compound	space group	case	method	remark	result
gaseous SiHFI	-	name: fluoroiodosilyl radical	r²SCAN-D4//ωB97X-D3(BJ)	not checked against measurements	vertical ionization energy 8.78 eV; electron affinity (vertical) 1.33 eV; AEA 2.18 eV; anion VDE 2.73 eV
pristine copper (110) surface	-	recoil ejection of Cu from the surface, recoil atom: outermost Cu, Cu–Cu bonds to surface: 7, direction: outward normal, recoil energy: 4.723 eV, cell area: 0.72 nm², temperature: 0 K, trajectories: 1	r²SCAN molecular dynamics	-	kinetic energy of Cu along the surface normal at t = 14.92 fs 4.23 eV; kinetic energy of Cu along the surface normal at t = 30.73 fs 3.33 eV; kinetic energy of Cu along the surface normal at t = 45.58 fs 2.57 eV; kinetic energy of Cu along the surface normal at t = 66.41 fs 1.78 eV; kinetic energy of Cu along the surface normal at t = 87.26 fs 1.23 eV; kinetic energy of Cu along the surface normal at t = 118.49 fs 0.72 eV
the gas-phase dissociation Co(CO)2(NO)(NH3)⁺ → Co(CO)2(NO)⁺ + NH3	-	-	ωB97M-V//ωB97X-D3(BJ)	not checked against measurements; spin-contaminated	0 K dissociation energy 1.57 eV
4H-SiC	P63mc	interstitial C next to interstitial H, 4H polytype, charge +1, Cs symmetry, local vibrational mode: the highest of 6, mainly a stretch of C-H	r2SCAN	-	KE(defect H)/KE(mode) 0.93; KE(defect C)/KE(mode) 0.07; angle of the mode eigenvector to the crystallographic c axis at the defect's hydrogen atom 42 deg
wurtzite ZnO	P63mc	C on O's site, charge 0, spin 1, about C1 symmetry, nucleus: Zn with 3 O at 1.96 to 2.01 Å and 1 C at 2.01 Å, 2.01 Å from the atom with the most spin	PBEsol on HSE06 geometries	the isotropic part lacks core polarization	isotropic hyperfine coupling constant of ⁶⁷Zn 23.9 MHz; Zn-67 anisotropic HFCC A_dip (A∥ = A_iso + 2A_dip) 5.32 MHz
SiHMe3 adsorbed on a free monolayer of WSe2	-	0.66 intact molecules per nm²	RPBE-D3//r²SCAN+rVV10	not checked against measurements	adsorbate binding energy Eb (more negative = stronger binding) -0.44 eV
amorphous HfO2 on amorphous SiO2	-	Si atom (bonded to 3 O at 1.71 to 1.87 Å; 1.6 Å from the defect's centre; 2.1 Å into the amorphous SiO2 from the interface) at an O vacancy (charge -2; 3.1 Å into the amorphous SiO2 from the interface) in a stack	PBEsol ΔSCF on HSE06 geometries	atoms' shifts narrowly missed their lab check; one small model of the interface; the frozen core made Si's shifts 12% too large in test molecules	Si 2p core-level shift relative to the same atom in the defect-free structure -3.05 eV; contribution of initial-state effects to the silicon 2p XPS shift compared with the same atom without the defect -2.47 eV; screening part of the defect-induced Si 2p core-level shift (same atom, with vs. without the defect) -0.58 eV
half-Heusler MgCuSb	F-43m	r2SCAN structure	PBEsol + Boltzmann transport with a constant mean free path	not checked against measurements	orbital MR (B ⊥ I, Bλ = 100 T nm, three-axis average) 2.0 %; orbital MR (B ⊥ I, Bλ = 1000 T nm, three-axis average) 74 %; orbital Δρ∥/ρ0 averaged over three axes at Bℓ = 100 T·nm 1.3 %; orbital Δρ∥/ρ0 averaged over three axes at Bℓ = 1000 T·nm 22 %
freestanding (011)-oriented ZrO₂ thin film 8 cation layers thick, cut from the ferroelectric orthorhombic Pca2_1 phase	-	polar axis: c, cell area: 38 Å², adsorbed H₂O: 4 per face, H⁺ moved from positive to negative face: 1	r²SCAN+rVV10	not checked against measurements	relaxation of the metal-layer spacing d_7,8 compared with the bulk crystal (first layer on the positive side of the polarization) -3.9 %
sphalerite (zinc sulphide)	-	V_{Zn}–V_{Zn}, lowest-energy configuration for each charge state	DD-r²SCAN	not checked against measurements	relaxation volume at charge -2, Fermi level at the top of the valence band -9.6 Å^3; relaxation volume at charge -2, Fermi level at the bottom of the conduction band -29.4 Å^3; lower bound over defect orientations of the formation energy change per unit tensile biaxial strain in the (001) plane, charge -2, Fermi level at VBM 6 meV/%; maximum dE_f/dε over defect orientations for biaxial tensile strain in the (001) plane, q = -2, EF at the VBM 103 meV/%; rate of change of the formation energy with uniaxial-stress tensile strain along [110], q = -2, Fermi energy at the valence band edge, lowest value over orientations 0 meV/%; maximum strain derivative of the defect formation energy over orientations, uniaxial tension along [110], charge state -2, Fermi level at the VBM 85 meV/%
rearranged form of bare β-Si3N4(0001)	-	recoil ejection of N from the surface, single recoil event of 11.79 eV, N knocked outward at 0° to the surface normal, starting 0.46 Å below the highest atom, 3 N-Si bonds to the substrate, 1.50 nm² supercell at 0 K	r²SCAN molecular dynamics	-	spin moment inside the atomic spheres of the nitrogen at 67.49 fs 1.88 Bohr magnetons
interstitial H in amorphous In-Zn oxide (In:Zn = 5:1)	-	-	HSE06	a learned potential made the glass; not checked against measurements; the RPA puts such levels lower in energy; some of its traps are shallow in r2SCAN, and may ionise in a larger cell	std. dev. over samples of the +1/-1 transition energy level, most stable site for each charge 0.24 eV
aqueous Si(OH)₃-NHCH₃ + F⁻ reaction (Si–N cleavage, SiCN cluster model)	-	1 M etchant, 3 more waters treated explicitly, associative channel	r²SCAN-D4/SMD//B3LYP-D4	this method missed its lab check; the change with temperature is unreliable; ωB97M-V's Si-N barriers are far below those from measured etch rates	base-10 logarithm of the per-bond Eyring rate in s⁻¹ at 80 °C and an etchant concentration of 1 mol L⁻¹ 6.0
amorphous MoO3 with 4.1 OH per nm² (a model of molybdenum's native oxide)	-	bis(tert-butylimido)bis(dimethylamido)molybdenum adsorbed, 1.46 nm² cell, gas at 10 Pa	transition-state theory on HSE06-D3(BJ)//r²SCAN+rVV10	not checked against measurements; an electron probably moves on adsorption; one patch of a glass that a learned potential made; the adsorbed molecule is an ion	log10(equilibrium coverage) of the molecularly adsorbed species at 250 °C, as a fraction of sites and with reactions neglected -0.3
eta-AuSn₄	Ccce	at the r2SCAN equilibrium geometry, lattice constants ordered c < a < b	PBEsol	-	average Fermi velocity 8.71 ×10⁵ m/s
yttrium	P6₃/mmc	(10-11) coherent twin boundary	RPBE on r²SCAN geometries	not checked against measurements	fault energy per unit area 67.9 mJ/m²
rutile GeO2	P42/mnm	interstitial Na, in the lowest form on its migration path	PBEsol	not checked against measurements	lowest diagonal component of the elastic dipole tensor in its principal axes, for charge state +1 and a Fermi level at the valence band edge (positive if it swells the crystal) 7.0 eV; intermediate principal double-force moment of the defect (elastic dipole, positive = expansive), charge +1, Fermi level at the top of the valence band 16.3 eV; highest principal component of the elastic dipole tensor, P_max (charge state +1, Fermi level at the valence band maximum, positive for expansion of the host) 24.9 eV
gaseous SnCl4(NMe3)	-	name: tetrachloro(trimethylamine)tin	B2GP-PLYP-D3(BJ)//ωB97X-D3(BJ)	not checked against measurements	vertical ionization energy 10.56 eV; IP_ad (cation is a complex of weakly interacting fragments) 8.26 eV; electron affinity (vertical) 0.93 eV; AEA 2.09 eV; anion VDE 3.08 eV
amorphous InGaZnO4 (cooled at 270 K/ps)	-	O atom (bonded to 2 In and 2 Ga; to 1 In and 2 Ga without the defect; 3.32 Å from the defect) at interstitial H (charge -1; as a hydroxyl; nearest metals Ga at 2.6 Å, Zn at 2.6 Å, Ga at 2.7 Å, Zn at 2.7 Å and In at 3.0 Å)	r2SCAN	not checked against measurements; a learned potential made the glass; it may ionize in a larger cell; metals trap two of the electrons, and in HSE06 such forms are almost never as stable as charge +1; includes a lasting rearrangement of the glass; without the cell's charged background, about 0.2 eV higher per unit of positive charge; with the core hole its sign may differ	initial-state O 1s core-level shift (CLS) from the mean O binding energy in the defect-free film -0.04 eV; defect-induced initial-state shift in the O 1s binding energy of the same atom -0.72 eV
atomic oxygen adsorbed as a layer on Pt(111)	-	simulation cell of 1.29 nm² in the surface plane	rev-vdW-DF2	-	work function Φ at 7.0 nm⁻² 6.27 eV; layer-averaged Bader charge of the adsorbates at a surface density of 7.0 nm⁻² -0.68 e; work function Φ at 9.3 nm⁻² 6.40 eV; layer-averaged Bader charge of the adsorbates at a surface density of 9.3 nm⁻² -0.67 e; work function Φ at 14.8 nm⁻² 6.67 eV; layer-averaged Bader charge of the adsorbates at a surface density of 14.8 nm⁻² -0.64 e
sublimation 1/2 Fe2(C4H14NSi2)4(s) → FeC8H28N2Si4(g) (C4H14NSi2 has SMILES C[SiH](C)[N-][SiH](C)C)	-	crystalline molecular solid, P-1 symmetry, primitive-cell Z = 1	r²SCAN-D4//rev-vdW-DF2	the same calculation in rev-vdW-DF2 missed its lab check on differences between like compounds; the crystal's bond lengths may be wrong, to judge by measurements	vibrationless sublimation energy Δ_subE at 0 K 175.3 kJ/mol; latent heat of sublimation at 298 K, estimated by subtracting 2RT from the static energy 170.3 kJ/mol
gas-phase reaction GeH3(OtBu) → GeH3(OH) + Me2C=CH2	-	-	PBE0-D3(BJ)	not checked against measurements	one-step enthalpy of the transition state relative to the reactants at 298 K 231.9 kJ/mol; one-step entropy change on activation at 298 K and 1 bar 17 J/(mol K)
hydroxylated monoclinic HfO₂(-111) surface (2.3 terminal OH/nm², 2.3 bridging OH/nm²)	-	C atom (in C2H7HfO3; bonded to 3 H and O; one of 2 alike) of the adsorbed product of the step O-Hf(OMe)3* + H2O → O-Hf(OH)(OMe)2* + MeOH (earlier: Hf(OMe)4 monomer binds at O-H and loses OMe as MeOH), surface coverage 0.76 nm⁻²	PBEsol ΔSCF on r²SCAN+rVV10 geometries	its lab check passed, but had no case like this; the product may have lower forms	BE(C 1s) relative to E_vac of the surface prior to adsorption (single-line experimental calibration) 291.16 eV
acid dissociation [Pt(NH₃)(H₂O)₃]²⁺ ⇌ [Pt(NH₃)(OH)(H₂O)₂]⁺ + H⁺ in water	-	-	r²SCAN-D4/SMD//B3LYP-D4 with no outer waters and a literature proton hydration energy	the same calculation in ωB97M-V/SMD missed its lab check; the method's mean absolute error on like measurements is 4.0 log units	−log₁₀ Ka (T = 25 °C) -1.7
SiClF3 adsorbed on Ni/Si-terminated NiSi(111)	-	-	detailed balance with unit sticking on r²SCAN+rVV10//rev-vdW-DF2	the same calculation in rev-vdW-DF2 missed its lab check on binding energies	log10 of the desorption rate constant in s⁻¹ at 200 °C 12.8; log10 of the desorption rate constant in s⁻¹ at 300 °C 13.2; log10 of the desorption rate constant in s⁻¹ at 400 °C 13.4
an O vacancy near the interface of amorphous Al2O3 on amorphous In3GaZn2O8	-	6.7 Å into the amorphous In3GaZn2O8 from interface 2, at a site bonded to 4 In, Fermi level at the VBM of amorphous In3GaZn2O8, against O2 molecules	HSE06	one site in one model; not checked against measurements	formation energy (q = 0) 2.55 eV
clean TiN(100) surface	-	tetrakis(dimethylamido)hafnium adsorbed on a full inhibitor layer of pyridine (bound by pyridine → C5H4N* + ½ H2; 4.5 per nm²), lateral cell area: 1.78 nm²	r²SCAN+rVV10	not checked against measurements	adsorption energy of the intact molecule, negative when bound -0.68 eV
the product complex of the gas-phase reaction MoOF4 + SiH(NH2)3 → MoH(O)F3 + SiF(NH2)3	-	singlet; second reactant: a molecular model of a hydride on nitride; surface modeled: silicon nitride	ωB97X-D3(BJ)	-	Si-F bond distance (bond that forms during the reaction) 1.60 Å; Si-F Mayer bond order (bond formed by the reaction) 1.13
gas-phase protolysis Ir(MeCp)(cod) + CH3OH → Ir(CH3O)(cod) + MeCpH	-	MeCpH: 1-methylcyclopentadiene, cod: 1,5-cyclooctadiene	transition-state theory with Eckart tunneling on ωB97M-V//ωB97X-D3(BJ)	this method missed its lab check on rates; part of the path wasn't followed, so the barrier may be higher	log10 of the reaction efficiency k/k_coll at 100 °C in the high-pressure limit -25.8; log10 of the reaction efficiency k/k_coll at 200 °C in the high-pressure limit -20.1; log10 of the reaction efficiency k/k_coll at 300 °C in the high-pressure limit -16.7; log10 of the reaction efficiency k/k_coll at 400 °C in the high-pressure limit -14.8
vacancy-compensated Sc-doped Pca2₁ ZrO₂, Sc on 6.25% of cation sites and vacancies on 1.56% of O sites	-	film orientation (001), -2% biaxial strain, Zr₃₀Sc₂O₆₃ simulation cell, one quasi-random structure	r2SCAN	not checked against measurements	calculated bandgap (counting any defect levels) 3.85 eV
pristine rhodium (111) substrate	-	C atom (in CO; bonded to O, and to 3 Rh of the surface) of the adsorbed product of the step W(CO)5* → W(CO)4* + CO* (earlier: W(CO)6 dissociates at its bond to CO), surface coverage 1.01 nm⁻²	r²SCAN on r²SCAN+rVV10 geometries	the product may have lower forms	Bader atomic charge q(C) in the electronic ground state 0.77 e; QTAIM charge of C in the presence of the core hole, including the hole's charge 0.07 e; Bader electrons gained by the adsorbate upon core-hole creation (overestimates the charge transfer) 1.16
Sr replacing Ba at the 180° (100) DW in tetragonal-phase BaTiO₃	-	a, b lattice-matched to SrTiO₃, defect charge 0 e, position (0, 0, 0) in fractions of the non-polar parent unit cell, 1 defect/65 Å² of domain wall	r²SCAN on r²SCAN+rVV10 geometries	not checked against measurements	defect-to-DW binding energy (positive means attraction) 0.000 eV; absolute energy difference between the two domains 0.000 eV